DFT results

Task: estimate the r²SCAN result for MgB₈O₆ (space group P3̄, No. 147).
Answer: density ρ 2.30 g/cm^3 and cohesion energy 6.08 eV per atom

Q: What does DFT-LDA give for ZrTi₂Tc₂ (space group I4/mmm, No. 139)?
A: The density ρ is 8.15 g/cm^3 and the total density of states (TDOS) at E_F is 0.97 per eV per atom.

Q: What does r2SCAN+rVV10 give for RbTaCl₆ (space group F4̄3m, No. 216)?
A: The density ρ is 3.30 g/cm^3, the decomposition energy ΔE_d (compound minus competing phases) is 24 meV per atom and the cohesion energy is 4.00 eV per atom.

Task: estimate the r²SCAN result for YbNiH₂ (space group P4/mmm, No. 123).
Answer: density ρ 9.54 g/cm^3, decomposition energy ΔE_d (compound minus competing phases) 71 meV per atom, cohesion energy 3.32 eV per atom and total density of states (TDOS) at E_F 0.61 per eV per atom

Q: What does r2SCAN+rVV10 give for Rb₂LiGdCl₆ (space group Fm3̄m, No. 225)?
A: The density ρ is 3.33 g/cm^3, the decomposition energy ΔE_d (compound minus competing phases) is 16 meV per atom and the cohesion energy is 4.00 eV per atom.

Q: What does r2SCAN+rVV10 give for germanium tetrabromide (space group I4̄3m, No. 217)?
A: The density ρ is 3.32 g/cm^3, the decomposition energy ΔE_d (compound minus competing phases) is 39 meV per atom and the cohesion energy is 2.63 eV per atom.

Task: estimate the r²SCAN result for SrAg₂ (space group Imma, No. 74).
Answer: density ρ 6.58 g/cm^3, decomposition energy ΔE_d (compound minus competing phases) -56 meV per atom and total density of states (TDOS) at E_F 0.34 per eV per atom

Task: estimate the r²SCAN result for LaRu₂In₂B (space group P4/mmm, No. 123).
Answer: density ρ 8.59 g/cm^3, decomposition energy ΔE_d (compound minus competing phases) 37 meV per atom, cohesion energy 5.04 eV per atom and total density of states (TDOS) at E_F 0.31 per eV per atom

Task: estimate the r²SCAN result for ScTiN (space group R3̄m, No. 166).
Answer: density ρ 4.21 g/cm^3, decomposition energy ΔE_d (compound minus competing phases) 71 meV per atom, cohesion energy 5.89 eV per atom and total density of states (TDOS) at E_F 0.58 per eV per atom

As measured, NaAsS2 (P21/c) has a density of 2.86 g/cm³ (monoclinic, directly measured density).
Task: estimate the r2SCAN+rVV10 result for NaAsS₂ (space group P2₁/c, No. 14).
Answer: density ρ 2.96 g/cm^3 and cohesion energy 3.30 eV per atom

Q: What does r²SCAN give for Tl2Pb2O3 (space group I213)?
A: The density ρ is 7.30 g/cm^3, the decomposition energy ΔE_d (compound minus competing phases) is 45 meV per atom and the cohesion energy is 3.57 eV per atom.

Q: What does r2SCAN+rVV10 give for InGa₂Se₃ (space group Cm, No. 8)?
A: The density ρ is 5.19 g/cm^3, the decomposition energy ΔE_d (compound minus competing phases) is 12 meV per atom and the cohesion energy is 3.46 eV per atom.

Q: What does r²SCAN give for PdAg₃ (space group I4/mmm, No. 139)?
A: The density ρ is 10.77 g/cm^3, the decomposition energy ΔE_d (compound minus competing phases) is -6 meV per atom, the cohesion energy is 3.25 eV per atom and the total density of states (TDOS) at E_F is 0.27 per eV per atom.

In the lab, InF3 (R-3c) shows a cohesive energy of 4.31 eV per atom (heats of formation). In the lab, InF3 (hexagonal, R-3c) shows a density of 4.39 g/cm³ (298 K).
Task: estimate the r²SCAN result for indium fluoride (space group Imma, No. 74).
Answer: density ρ 4.43 g/cm^3, decomposition energy ΔE_d (compound minus competing phases) 8 meV per atom and cohesion energy 4.06 eV per atom

Task: estimate the r2SCAN+rVV10 result for (BF₃)₂(PF₃) (space group P3m1, No. 156).
Answer: density ρ 1.86 g/cm^3, decomposition energy ΔE_d (compound minus competing phases) 56 meV per atom and cohesion energy 4.81 eV per atom

Q: What does r2SCAN+rVV10 give for NaBaSb (space group P6₃/mmc, No. 194)?
A: The density ρ is 4.53 g/cm^3, the decomposition energy ΔE_d (compound minus competing phases) is 38 meV per atom and the cohesion energy is 3.08 eV per atom.